Computed values

| Formula | Case | Theory | Remark | Result |
|---|---|---|---|---|
| an extra Ga atom in amorphous SiO2 | charge +2, Fermi level at mid-gap, mean over cells' lowest sites | HSE06 on r²SCAN geometries | not checked against measurements; a learned potential made the glass | solution energy relative to a free Ga atom 0.90 eV |
| CN* on Cu(111) | - | rev-vdW-DF2 | this method missed its lab check | formation energy E_f with respect to gaseous CH4, NH3 and H2 2.72 eV |
| clean (100)-oriented TiN surface | dicarbonyl(methylcyclopentadienyl)(nitrosyl)molybdenum adsorbed, A = 1.16 nm², P = 10 Pa | transition-state theory on rev-vdW-DF2//r²SCAN+rVV10 | not checked against measurements | base-10 logarithm of the equilibrium fractional coverage of the intact adsorbate at 250 °C, without reactions 0.0 |
| gallium-doped Hf0.5Zr0.5O2, antipolar orthorhombic phase (Pbca), 18.8% of cation sites doped, 4.69% of oxygen sites vacant as compensation | relaxed lattice parameters and positions (zero stress), one Hf13Zr13Ga6O61 SQS, no configurational averaging | LDA | not checked against measurements | shortest edge length of the pseudo-cubic unit cell 4.956 angstrom; intermediate pseudo-cubic cell parameter 4.996 angstrom; longest pseudocubic lattice parameter 5.129 angstrom |
| beta-SiC | Bi_Si, +1 charge state, 1 × 10²⁰ defects per cm³, excluding phonon scattering by free carriers | HSE06 (partly with r²SCAN force constants) + T-matrix and Boltzmann transport | the same calculation in r2SCAN missed its lab check on dopants that give free carriers; the defect's scattering is probably a little low; from a small supercell, whose images affect the defect strongly | lattice thermal conductivity (LTC) at T = 200 K 204 W/mK; lattice thermal conductivity (LTC) at T = 400 K 149 W/mK; lattice thermal conductivity (LTC) at T = 600 K 114 W/mK |
| Ga-Zn-O in the amorphous phase (Ga:Zn at. ratio 1:5) | Zn atom (bonded to 3 O; to 4 O without the defect; 3.90 Å from the defect) at an O vacancy holding one H (charge -1; as H on metal; the missing O was bonded to 4 Zn; nearest metals Zn at 1.8 Å, Zn at 1.8 Å, Zn at 2.2 Å, Zn at 2.7 Å and Zn at 3.3 Å) | r²SCAN | such values missed their lab check; a learned potential made the glass; metals trap two of the electrons, and in HSE06 such forms are almost never as stable as charge +1 | QCC C_Q for Zn-67 7.1 MHz; electric field gradient asymmetry parameter 0.17 |
| the aqueous cleavage of the Si-Si bond of SiH(SiH3)2-SiH3 (a cluster model of silicon) by two HF | 3 further explicit waters, etchant at 1 mol/L, its parts already together, associative path | ωB97M-V/SMD//B3LYP-D4 | this method missed its lab check | ΔG(separated reactants → reactant complex) at 25 °C 31.1 kJ/mol; G_rel of the 1st TS (Si–F formation with 2-fold H transfer, 25 °C, separated reactants as reference) 118.2 kJ/mol; free energy ΔG of the reaction intermediate referenced to infinitely separated reactants (adduct, 25 °C) 106.0 kJ/mol; ΔG(separated reactants → TS2) at 25 °C (H transfer with Si–Si bond breaking) 133.0 kJ/mol; G(product complex) − G(separated reactants) at 25 °C -38.8 kJ/mol |
| gas-phase reaction Pd(guan)2 → Pd(guan) + guan | guan: N,N'-diisopropyl-2-dimethylamidoguanidinato | ωB97M(2)//PBE0-D3(BJ) | not checked against measurements | bond dissociation enthalpy at 298 K 362.8 kJ/mol |